| formula | symmetry | system | functional | remark | result |
|---|---|---|---|---|---|
| alpha-Al2O3 | R-3c | Co_Al, charge state -1, 3 unpaired electrons | r2SCAN | - | smallest eigenvalue of the on-site force-constant matrix of Co 12.6 eV/Å²; on-site force constant of Co along the intermediate principal axis 19.3 eV/Å²; Co self-force constant along the stiffest principal axis 19.3 eV/Å² |
| cubic diamond (C) | - | Co_C, charge state +1 | HSE06 | from a small supercell, whose images affect the defect strongly | isotropic on-site force constant of Co 40.7 eV/Å² |
| cubic BAs | - | Co_B, charge state -1, 3 unpaired electrons | PBEsol | its small supercell probably lowers the symmetry; from a small supercell, whose images affect the defect strongly | smallest eigenvalue of the on-site force-constant matrix of Co 18.3 eV/Å²; on-site force constant of Co along the intermediate principal axis 18.3 eV/Å²; Co self-force constant along the stiffest principal axis 18.6 eV/Å² |
| zinc-blende AlAs | F-43m | Co on Al's site, charge -1, 3 unpaired electrons | PBEsol | - | isotropic on-site force constant of Co 9.7 eV/Å² |
| zinc-blende InP | F-43m | Co on In's site, charge -1, 3 unpaired electrons | HSE06 | - | isotropic on-site force constant of Co 8.0 eV/Å² |
| 3C-SiC | - | Co_C, net charge +1, off-centre Co in the optimised geometry, akin to an interstitial with an adjacent vacancy | HSE06 | from a small supercell, whose images affect the defect strongly; rough, as a distortion around the defect is nearly unstable | smallest eigenvalue of the on-site force-constant matrix of Co 11.3 eV/Å²; on-site force constant of Co along the intermediate principal axis 23.0 eV/Å²; Co self-force constant along the stiffest principal axis 23.0 eV/Å² |